Simulation summary

[r2SCAN meta-GGA] Li7Ni2 (P-31m): mean density of states in a window of roughly ±0.2 eV centred on E_F = 0.588 states/eV per atom